DFT results

When Ti2AlN (P63/mmc) (MAX phase, uniaxial tension along [2-1-10], all other stress components relaxed) is calculated with r²SCAN, the elastic modulus E in the small-strain limit is 304 GPa.
When a Zn atom (bonded to 3 O and 1 H; to 3 O without the defect; 1.78 Å from the defect) at an O vacancy holding one H (charge -1; as H on metal; the missing O was bonded to 2 Ga and 1 Zn; nearest metals Ga at 1.5 Å, Ga at 1.7 Å, Zn at 2.1 Å, Zn at 3.2 Å and Zn at 3.4 Å) in amorphous In-Ga-Zn oxide (In:Ga:Zn = 1:1:2) is calculated with HSE06 on r2SCAN geometries (remark: such values missed their lab check; a learned potential made the glass; metals trap two of the electrons, and in HSE06 such forms are almost never as stable as charge +1), the zinc-67 quadrupolar coupling C_Q is 36.4 MHz.
We ran HSE06 on C on O's site next to Sc on Hf's site in HfZrO4 (Pc) (polar orthorhombic phase, Hf and Zr in alternate (001) planes, charge 0, spin 1/2, on the O site with 2 Hf and 1 Zr at a mean 2.11 Å, about C1 symmetry, nucleus: Zr with 6 O at 2.04 to 2.34 Å and 1 C at 2.36 Å, 2.36 Å from the atom with the most spin) (remark: this charge is never the stable one; the isotropic part is numerically unsure by about 3 MHz; the isotropic part lacks core polarization) and found that its a_iso(⁹¹Zr) is -80.8 MHz.
We ran HSE06 on r2SCAN geometries on an O atom (bonded to 3 In; 3.88 Å from the defect) at an O vacancy holding two H (charge +2; as one H on metal and a hydroxyl; the missing O was bonded to 4 In; nearest metals In at 2.0 Å, In at 2.3 Å, In at 2.4 Å, In at 2.9 Å and In at 4.0 Å) in amorphous In2O3 (remark: such values missed their lab check; a learned potential made the glass) and found that its ¹⁷O quadrupolar coupling constant C_Q is 5.57 MHz.
We ran r2SCAN+rVV10 on an isolated Au adatom on monolayer MoS2 under 3% biaxial tensile strain (remark: this method missed its lab check on barriers) and found that its lowest hopping diffusion barrier is 0.061 eV.
We ran r2SCAN ΔSCF on r2SCAN+rVV10 geometries on an N atom (in C12H29N3Ta; bonded to 2 C and Ta) of the adsorbed product of the step O-H* + Ta(NtBu)(NEt2)3 → O-Ta(NtBu)(NEt2)2* + HNEt2 on monoclinic HfO2(001) hydroxylated to 7.6 bridged OH groups/nm² (surface coverage 0.95 nm⁻²) (remark: its lab check passed, but had no case like this; the product may have lower forms) and found that its N 1s binding energy (referenced to the vacuum level of the adsorbate-free surface, calibrated to one measured line) is 402.55 eV.
We ran HSE06 on O_i in a-In-Zn-O (In:Zn = 1:1) (remark: a learned potential made the glass; not checked against measurements; it may sooner change its charge at most sites; a lower hop is often missed) and found that its standard deviation over sites of the lowest single-hop barrier (charge 0, the O-O bond passes to another pair of O) is 0.13 eV.
We ran PBEsol on rescaled r2SCAN geometries on the W_Mo-C_i pair in Mo (Im-3m) (separated by 2.18 Å, 4 host atoms adjacent to both, 5 Mo around C, 108-site supercell) (remark: not checked against measurements) and found that its E_b (positive if bound) is -0.047 eV.
We ran r2SCAN+rVV10//rev-vdW-DF2 on *PtHF5 + *H → *PtF5 + *H2 on Pt(111) (remark: this method puts whole depositions too far uphill) and found that its reaction energy at infinite separation of the adsorbed species is 0.85 eV.
When (Na, Sc) co-doped layered hexagonal ZnO with 8.33% Na and 8.33% Sc on the cation sites, layers held flat (zero external stress, random alloy modelled by one Zn40Na4Sc4O48 SQS) is calculated with r2SCAN+rVV10, the effective coordination of Zn atoms is 4.4, the mean bond length around Zn is 2.028 Å, the effective coordination of Na atoms is 4.8, the mean bond length around Na is 2.218 Å, the effective coordination of Sc atoms is 4.8 and the mean bond length around Sc is 2.043 Å.
We ran PBEsol (partly with r2SCAN force constants) + T-matrix and Boltzmann transport on W on Ga's site in ZnInGaO4 (R3m) (ordered model, charge +3, no free-carrier scattering, 1e20 defects/cm³) (remark: the same calculation in r2SCAN missed its lab check on dopants that give free carriers; the defect's scattering is probably a little low; the real, disordered material conducts heat much less well) and found that its lattice thermal conductivity along the c axis at 300 K is 13.5 W/m-K.
When Mg on Si's site next to O on C's site in 4H-SiC (P63mc) (4H polytype, charge -1, spin 1/2, on the hexagonal site of C and the quasi-cubic site of Si, about Cs symmetry, nucleus: C with 4 Si at 1.88 to 1.89 Å, 4.45 Å from the atom with the most spin, mean of 2 alike) is calculated with PBEsol on HSE06 geometries, the isotropic ¹³C hyperfine coupling constant is 23.9 MHz, the dipolar ¹³C hyperfine coupling constant T (A∥ = a_iso + 2T) is 1.63 MHz and the Voronoi spin population of the atom is 0.018 electrons.
When one impact of a neutral 50 eV Ar atom on clean Si(100)-p(2×2) asymmetric-dimer surface after addition of 10.2 Cl/nm² (0° incidence, targeted 0.1 Å from the highest atom, which is Cl, passing 0.10 Å from Cl 1.0 Å over the top and 1.68 Å from Si level with the top, 0 K slab) is calculated with PBEsol on r2SCAN geometries (remark: not checked against measurements; not converged with the k-mesh; a longer run might end differently; one trajectory, not a mean), the post-impact energy of the relaxed slab and all species leaving it, kinetic energy excluded, with respect to the original slab and the isolated projectile is 6.25 eV.
We ran PBEsol on r2SCAN+rVV10 geometries on a shorted FeCAP made of (001)-oriented Pca21 Hf0.5Zr0.5O2 and W(110) electrodes (8 cation planes thick, ordered alloy, bcc W strained to fit the film, abrupt single-domain model, polarization counted from cubic fluorite, with Hf in place of all the outermost cations at its top interface, polarized toward the top interface) (remark: the same calculation in HSE06 missed its lab check) and found that its φ_Bn at the interface where P points from the electrode into the film is 1.28 eV, its Schottky barrier for electrons Φ_Bn (P toward the contact) is 1.69 eV, its hole barrier height for polarization directed away from the interface is 2.77 eV and its hole SBH at the interface on the head side of the polarization vector is 2.36 eV.
We ran r²SCAN on a Ga atom (bonded to 4 O; 2.90 Å from the defect) at interstitial H (charge -1; as H on metal; nearest metals Ga at 1.6 Å, Zn at 2.1 Å, Zn at 2.8 Å, Ga at 2.9 Å and Zn at 3.5 Å) in non-crystalline Ga-Zn oxide of metal composition Ga:Zn = 2:1 (remark: not checked against measurements; a learned potential made the glass; usually not the lowest form at this charge; includes a lasting rearrangement of the glass; without the cell's charged background, about 0.2 eV higher per unit of positive charge; with the core hole its sign may differ) and found that its initial-state contribution to the Ga 1s binding energy shift from the average over Ga atoms in the defect-free film is 0.18 eV and its initial-state gallium 1s core-electron binding energy minus that of the same atom without the defect is -0.12 eV.
When an In atom (bonded to 5 O; 3.90 Å from the defect) at interstitial H (charge +1; as a hydroxyl; nearest metals Ga at 2.5 Å, In at 2.5 Å, Ga at 2.8 Å, Zn at 2.9 Å and In at 2.9 Å) in amorphous In-Ga-Zn oxide (In:Ga:Zn = 2:1:3) is calculated with HSE06 on r2SCAN geometries (remark: such values missed their lab check, which had only other elements; a learned potential made the glass), the ¹¹⁵In nuclear quadrupole coupling constant (C_Q) is -162 MHz.
When an ordered substitutional alloy with C occupying 1/16 of the Ge sites in Ge (Fd-3m) (neutral Ge15C supercell, space group F-43m, (111)[11-2] shear, all other stress components relaxed) is calculated with r²SCAN, the volume strain ε_V under 21% applied shear strain is -0.9 %, the volume strain ε_V under 24.5% applied shear strain is -1.4 %, the volume strain ε_V under 28% applied shear strain is -2.0 %, the volume strain ε_V under 31.5% applied shear strain is -2.6 % and the volume strain ε_V under 35% applied shear strain is -3.3 %.
When Co at the Ge position (CoGe) in cristobalite-like GeSe2 (I-42d) (under the most favourable growth conditions for the dopant, Δμ_Co = -0.5 eV and Δμ_Ge = -0.27 eV relative to the elemental phases) is calculated with r2SCAN+rVV10 with HSE06 band edges (remark: the defect may not keep this charge in a larger cell; not checked against measurements), the formation energy E_f of the defect with charge +2 for a Fermi level at the top of the valence band is 1.50 eV.
We ran r²SCAN on the S-C pair (SAs–CAs) in GaAs (charge 0, Cs symmetry, local vibrational mode: the 3rd highest of 3, mainly a stretch of Ga-C) and found that its proportion of the vibrational mode's kinetic energy localised on the carbon of the defect is 0.94, its kinetic energy distribution (KED) fraction for one gallium atom 2.07 Å from the defect's carbon is 0.04 and its vibration angle of the defect's C atom from a ⟨111⟩ direction is 6 degrees.
We ran HSE06 on the vacancy-Ge pair (VN–GeAl) in AlN (charge +1, spin 1/2, about Cs symmetry, nucleus: N with 3 Al at 1.89 to 1.91 Å and 1 Ge at 1.93 Å, 1.93 Å from the atom with the most spin) and found that its nitrogen-14 hyperfine interaction tensor eigenvalue closest to zero is 15.8 MHz, its principal component of A(¹⁴N) with the second-largest magnitude is 15.9 MHz, its principal ¹⁴N hyperfine coupling constant of largest magnitude is 24.8 MHz and its part of the ¹⁴N hyperfine constant a_iso due to core-electron spin polarization is -2.57 MHz.
When the Si-Mg pair (SiAl–MgAl) in alpha-Al2O3 (q = -1, S = 1/2, approximately C1 symmetry) is calculated with HSE06 (remark: this charge is never the stable one), the sum of Al atomic spin populations is 0.03 electrons, the sum of Mg atomic spin populations is 0.00 electrons, the sum of O atomic spin populations is 0.45 electrons and the sum of Si atomic spin populations is 0.52 electrons.
We ran harmonic transition-state theory on optB88-vdW//rev-vdW-DF2 on SiH2Cl2* → SiH2Cl* + Cl* over Si-terminated NiSi2(111) in the presence of 7.8 CO per nm² (1.15 nm² of surface per periodic cell) (remark: the same calculation in rev-vdW-DF2 missed its lab check on clean surfaces' barriers; the layer has a lower arrangement that the search missed; counts from the reactant's rearranged layer; the top may be too high, as its layer is in a higher form than the reactant's; the layer is metastable) and found that its log10 of the reactive sticking probability at 300 °C, assuming no blocking by the layer is -5.0.
We ran HSE06 on Sn on Ga's site next to a vacancy of O in β-Ga2O3 (C2/m) (on the Ga site with 6 O neighbours at a mean 2.00 Å and the O site with 4 Ga neighbours at a mean 2.01 Å, net spin 1 μB at charge +2 and 0 μB at charge +1, in a metastable form at charge +2 and +1) (remark: one charge is never the lowest (negative U); the pair isn't bound at some charges; from an extrapolated curve; such barriers missed their lab check, and real ones can be far lower) and found that its classical electron-capture energy barrier from the crossing of the configuration-coordinate curves, initial charge +2 is 0.09 eV.
When the band of the O-H stretch of weakly hydrogen-bonded OH bonded to Si (the lower in wavenumber of 2 such; one mode per cell) at the reacting site before the step Ga-O-H* + HfCl4 → Ga-O-HfCl3* + HCl (earlier: GaMe3 binds at O-H and loses Me as CH4, then H2O replaces the grafted group's Me with OH, releasing CH4 (twice)) on α-cristobalite SiO2(101) with a single-silanol density of 4.9 nm⁻² (cell covering 1.6 square nanometres) is calculated with GGA-PBEsol (remark: not checked against measurements; another conformer than in r2SCAN+rVV10), the IR intensity per cell with the field normal to the surface is 14 km/mol.
When the product complex for the gas-phase ligand-exchange reaction Ta(CH3)4Cl + Al(CH3)3 → Ta(CH3)5 + Al(CH3)2Cl (multiplicity: singlet) is calculated with ωB97X-D3(BJ), the Al–Cl separation for the bond created by the reaction is 2.27 Å and the Mayer bond index of the Al-Cl bond that the reaction creates is 0.60.
We ran RPBE//rev-vdW-DF2 on the reaction SiH2I2* → SiHI2* + H* on Ni/Si-terminated NiSi(111) precovered with 2.6 PF3 per nm² (1.16 nm² cell) (remark: not checked against measurements; it may split as it lands; an adsorbed state may be short-lived) and found that its reaction energy at infinite separation of the adsorbed species is -0.77 eV.
When aqueous etching of the Si–O linkage of the cluster Si(OH)3-OC2H5, a model of deposited SiO2, by HF (3 extra explicit H2O, [etchant] = 1 M, associative alternative to the lowest pathway found) is calculated with r2SCAN-D4/SMD//B3LYP-D4 (remark: this method missed its lab check), the Δ‡G at 25 °C (greatest increase from the reactants or any preceding local minimum) is 58.1 kJ/mol.
We ran r2SCAN on r2SCAN+rVV10 geometries on an Al atom (in C3H7AlO; bonded to O, and to 3 O of the surface) of the adsorbed product of the step O-H* + O-AlMe(OiPr)* → (O)2Al(OiPr)* + CH4 (earlier: AlMe2(OiPr) monomer binds at O-H and loses Me as CH4) on hydroxylated hexagonal La2O3(0001), with 10.0 OH per nm² (coverage 0.83 per nm²) (remark: one of several forms of this termination; the surface is metastable, as it has a lower form; the product may have lower forms) and found that its initial-state Bader charge of Al (no core hole) is 2.46 e.
When Na segregant at the N-terminated Cu(111)/TiN(111) coincidence interface (interfacial solute density of one atom per 0.66 nm², 4:3 surface cells in coincidence at 30°, TiN side strained by -2.4% and -2.4%) is calculated with GGA-PBEsol (remark: the same calculation in r2SCAN missed its lab check; an idealized interface, with no sites tried inside the TiN; the two sides sheared, so it depends on the coverage), the Rice-Wang ΔW_sep per solute, solute retained on the cleaved Cu surface (< 0 embrittling) is -1.59 eV.
When the gas-phase oxidative addition Ru(Me-amd)2(CO) + HI → RuH(Me-amd)2I(CO) (Me-amd: N,N'-dimethylacetamidinate) is calculated with PW6B95-D3(BJ)//ωB97X-D3(BJ) (remark: the same calculation in ωB97M-V missed its lab check on activation energies), the relative enthalpy ΔH of the singlet TS in step 2 of 2 at 298 K (separated reactants as zero) is -58.5 kJ/mol.
When the reaction Al(CH3CH(CH2)CH3)2(Cp)* → Al(CH3CH(CH2)CH3)(Cp)* + CH3CH(CH2)CH3* on Al/Ir-terminated IrAl(110) is calculated with harmonic transition-state theory on optB88-vdW//rev-vdW-DF2 (remark: the same calculation in rev-vdW-DF2 missed its lab check on barriers; an adsorbate's ring lies on the surface, and has nearly left its metal), the log10 k_fwd (s⁻¹) at 200 °C is 8.0, the log10 k_fwd (s⁻¹) at 300 °C is 8.9, the log10 k_fwd (s⁻¹) at 400 °C is 9.6 and the log10 of the reverse reaction rate per site in s⁻¹ at unit coverages and 300 °C is 4.8.
When AlH2(EtCp) adsorbed on Al-terminated NiAl(100) is calculated with optB88-vdW//rev-vdW-DF2 (remark: the same calculation in rev-vdW-DF2 missed its lab check; an adsorbate's ring lies on the surface, and has nearly left its metal), the surface binding energy of the adsorbate, E_b (negative if bound) is -3.52 eV and the energy of formation from Al(s), CH4(g) and H2(g) is 4.02 eV.